Calculations on the band of the symmetric C-H stretch of CH2 bonded to C and N (2 modes per cell) at the reacting site before the step O-H* + (O)2Hf(NEtMe)2* → (O)3Hf(NEtMe)* + HNEtMe (earlier: Hf(NEtMe)4 binds at O-H and loses NEtMe as HNEtMe, then the grafted group loses NEtMe as HNEtMe to another O-H) on amorphous SiO2 surface with 4.1 OH groups per nm² (in-plane cell area of 1.5 nm²) with r²SCAN+rVV10 (remark: such values missed their lab check in r2SCAN+rVV10; one small patch, and a learned potential made the glass) yield a harmonic freq. (intensity-weighted avg.) of 2956 cm^-1, an anharmonic frequency (Morse estimate) of 2820 cm^-1 and a harmonic freq. (deuterated, H → D) of 2150 cm^-1. With DFT-PBEsol, we obtain for the band of the rock of CH3 bonded to C (mixed with the twist of CH2 bonded to C and Zn; wag of CH2 bonded to C and Zn; the 4th highest in wavenumber of 4 such; 2 modes per cell) at the reacting site before the step ZnEt* → Zn* + Et* (earlier: ZnEt2 dissociates at its bond to Et) on clean Ru(0001) (in-plane cell area of 1.0 nm²) (remark: such values missed their lab check in r2SCAN+rVV10) a harmonic freq. (intensity-weighted avg.) of 900 cm^-1.